Computed values

Within r²SCAN, a (001) slab of ZrFe$_2$Si$_2$ (I4/mmm) is found to have a r2SCAN molecular adsorption energy of CH$_4$ of -0.20 eV.
The (10-12) surface of YCuSn (P63mc) was studied in r²SCAN, where its r2SCAN molecular adsorption energy of CH$_4$ equals -0.25 eV.
Within r²SCAN, the (110) surface of chalcopyrite AgGaSe2 (I-42d) is found to have a r2SCAN molecular adsorption energy of CH$_4$ of -0.09 eV.
Within r²SCAN, a (11$\bar{2}$0) slab of PrHgTl (P6$_3$/mmc) is found to have a r2SCAN molecular adsorption energy of CH$_4$ of -0.19 eV.
Within r²SCAN, a (001) slab of La$_3$CuGe$_3$ (Imm2) is found to have a r2SCAN molecular adsorption energy of CH$_4$ of -0.09 eV.
Within r²SCAN, a (0001) slab of Yb$_2$Zn$_{17}$ (R$\bar{3}$m) is found to have a r2SCAN molecular adsorption energy of CH$_4$ of -0.20 eV.
The (111) surface of TiCo7 (Fm-3m) was studied in r²SCAN, where its r2SCAN molecular adsorption energy of CH$_4$ equals -0.20 eV.
Within r²SCAN, the (100) surface of GaCr4S8 (F-43m) is found to have a r2SCAN molecular adsorption energy of CH$_4$ of -0.08 eV.
Within r²SCAN, a (100) slab of Ba$_3$Ta$_4$O$_{12}$ (Im$\bar{3}$m) is found to have a r2SCAN molecular adsorption energy of CH$_4$ of -0.23 eV.
Within r²SCAN, a (001) slab of LuScRh$_8$B$_8$ (P$\bar{4}$m2) is found to have a r2SCAN molecular adsorption energy of CH$_4$ of -0.40 eV.
Within r²SCAN, a (10$\bar{1}$2) slab of YHgIn (P6$_3$mc) is found to have a r2SCAN molecular adsorption energy of CH$_4$ of -0.27 eV.
Within r²SCAN, a (114) slab of AgAl$_3$As$_2$Te$_2$ (P$\bar{4}$m2) is found to have a r2SCAN molecular adsorption energy of CH$_4$ of -0.11 eV.
A (10$\bar{1}$0) slab of Ti$_5$Ta (P$\bar{6}$2m) was studied in r²SCAN, where its r2SCAN molecular adsorption energy of CH$_4$ equals -0.20 eV.
A (011) slab of HoFeAl (Amm2) was studied in r²SCAN, where its r2SCAN molecular adsorption energy of CH$_4$ equals -0.18 eV.
Within r²SCAN, a (0001) slab of Ba$_8$Nb$_7$O$_{24}$ (P$\bar{3}$m1) is found to have a r2SCAN molecular adsorption energy of CH$_4$ of -0.14 eV.
Within r²SCAN, a (201) slab of Ta$_3$B$_2$ (P4/mbm) is found to have a r2SCAN molecular adsorption energy of CH$_4$ of -0.18 eV.